{"formula": "Mo₂Ta", "sg": "P3̄m1", "case": "neutral Bᵢ, 36 atoms/cell", "xc": "r2SCAN+SOC", "electronic density of states near the Fermi level (within about 0.4 eV) [states/eV per atom]": 0.507}
{"formula": "MgHf4Zr5", "sg": "P4/mmm", "case": "neutral N interstitial, 40-atom cell", "xc": "r2SCAN+SOC", "electronic density of states near the Fermi level (within about 0.4 eV) [states/eV per atom]": 1.120}